compound, space group, method, result
FrBi4F13, I-4, r²SCAN, density-of-states mass of conduction electrons 3.8 m₀; Nc at 300 K 1.9e+20 cm^-3; energy separation to the next conduction band 0.35 eV; hole eff. mass 6.7 m₀; valence band DOS mass 9.6 m₀; valence band effective density of states Nv at 300 K 7.5e+20 cm^-3
Y3Mg3IrCuAu, P-6, r²SCAN, avg. Bader charge (Y) 1.59 e; avg. Bader charge (Mg) 1.33 e; avg. Bader charge (Ir) -3.31 e; avg. Bader charge (Cu) -2.99 e; avg. Bader charge (Au) -2.46 e